First-principles data

crystal  space group  case  method  result
Ag<sub>5</sub>BiF<sub>8</sub>  C2/m  on the lattice of Ag5InF8  DFT (PBEsol)  average nearest-neighbor distance 2.284 Å; average nearest-neighbor distance at the 6-coordinate Bi site 2.254 Å
ordered ZnSe<sub>0.25</sub>S<sub>0.5</sub>Te<sub>0.25</sub>  Pmm2  -  HSE06 hybrid DFT  computed band gap 2.33 eV